Computed values

According to r2SCAN+rVV10, NiAl(110)/MgAl2O4(001) (spinel structure) has a vertical distance across the interface of 2.63 Å.

According to r2SCAN+rVV10 with HSE06 band edges, P3121 GeO2(01-11) on Ia-3 Ho2O3(100), fit 2 (remark: 4f levels left out) has a valence band offset (GeO2 relative to Ho2O3) of -2.75 eV and a conduction band offset (GeO2 relative to Ho2O3) of -2.86 eV.

At the HSE06 with r2SCAN's spin-orbit shift level, a vertical BN/GeS heterostructure of monolayers shows a calculated band gap Eg of GeS of 2.38 eV and a calculated band gap Eg of BN of 5.65 eV.

According to r2SCAN+rVV10 with HSE06 band edges, HfSeS on BiOBr has a conduction band offset (HfSeS relative to BiOBr) of 0.100 eV.

According to r2SCAN+rVV10, cubic GaAs(111)A with a monoclinic BiSe2(10-1) overlayer, lattice match 3 has a closest atomic contact across the interface of 2.34 Å.

At the r2SCAN+rVV10 with HSE06 band edges level, the cubic CsH(100)/orthorhombic RbO(001) interface, lattice match 2 shows a valence band offset (CsH relative to RbO) of -2.05 eV and a conduction band offset (CsH relative to RbO) of -2.32 eV.

According to r2SCAN+rVV10, Pm-3m FeRh(110) on R3m GeTe(11-20) has a closest atomic contact across the interface of 2.40 Å and a potential step due to the interface dipole of 0.388 eV.

According to r2SCAN+rVV10, orthorhombic MgGeN2(010) with a cubic ScAl3(111) overlayer (remark: this method failed a lab check: work of separation) has an ideal work of separation of 2.04 J/m².

According to r2SCAN+rVV10 with HSE06 band edges, the rhombohedral ZnPtF6(01-12)/orthorhombic Ag2GeO3(010) interface has a valence band offset (ZnPtF6 relative to Ag2GeO3) of -2.57 eV and a conduction band offset (ZnPtF6 relative to Ag2GeO3) of 0.463 eV.

According to r2SCAN+rVV10 with HSE06 band edges, the orthorhombic Zn2SnO4(100) [spinel (110)]/orthorhombic LaAsTe(101) interface has a valence band offset (Zn2SnO4 relative to LaAsTe) of -2.71 eV and a conduction band offset (Zn2SnO4 relative to LaAsTe) of -0.350 eV.

At the r2SCAN+rVV10 with HSE06 band edges level, Fm-3m BaF2(111) on P41212 TeO2(110) shows a valence band offset (BaF2 relative to TeO2) of -2.90 eV and a conduction band offset (BaF2 relative to TeO2) of 1.81 eV.

According to r2SCAN+rVV10 with HSE06 band edges, the rhombohedral Ni3Se2(10-11)/cubic C(111) interface (remark: this method failed a lab check: a barrier's change between two metals on one substrate) has a Schottky barrier to the conduction band of 4.06 eV and a Schottky barrier to the valence band of 1.25 eV.

At the HSE06+SOC level, the junction between AlP and AlGaP (31.25% Al) (substrate: GaP(001)) shows a conduction band offset (Al0.3125Ga0.6875P relative to AlP) of 0.427 eV, a valence band offset (AlP relative to Al0.3125Ga0.6875P) of -0.414 eV, a calculated band gap Eg of AlP of 2.20 eV and a calculated band gap Eg of Al0.3125Ga0.6875P of 2.22 eV.

At the r2SCAN+rVV10 with HSE06 band edges level, the orthorhombic Sr2Ta2O7(010)/cubic IrP3(110) interface shows a valence band offset (Sr2Ta2O7 relative to IrP3) of -3.84 eV and a conduction band offset (Sr2Ta2O7 relative to IrP3) of -0.183 eV.

According to HSE06+SOC, the junction between MgS and GaAs (substrate: GaAs(110)) (remark: this method failed a lab check: barrier for electrons) has a conduction band offset (GaAs relative to MgS) of -0.532 eV.

According to r2SCAN+rVV10, Pm-3m VIr3(111) on Pm-3m ZrRh3(111) has an ideal work of separation of 5.79 J/m², a closest atomic contact across the interface of 2.61 Å and a contact potential across the interface of 0.849 eV.